Computed values

Calculations on diffusion of N along the Ir(111)–α-quartz SiO2(0001) coincidence boundary, SiO2 being O-terminated (13:4 surface unit cells, twist angle 13.9°, in-plane strain in SiO2 of -0.4% and -0.4%) with DFT (r2SCAN) (remark: this method missed its lab check; an idealized interface) yield a substitutional N energy relative to the most stable N site there of 1.19 eV.